Calculated properties

Ti₃Mn₂CuO (Fd-3m) was studied in DFT-r2SCAN, where its shear modulus equals 87 GPa and its modulus of elasticity in tension equals 215 GPa.

Within r2SCAN+U, bismuth nickel oxide (R3) is found to have a shear modulus of 60 GPa and a modulus of elasticity in tension of 158 GPa.

NiIrO4 (P-421m) was studied in r2SCAN+U, where its shear modulus equals 91 GPa and its modulus of elasticity in tension equals 235 GPa.

CsCuTe₄ (P2₁2₁2₁) was studied in r2SCAN+rVV10, where its shear modulus equals 12 GPa and its modulus of elasticity in tension equals 30 GPa.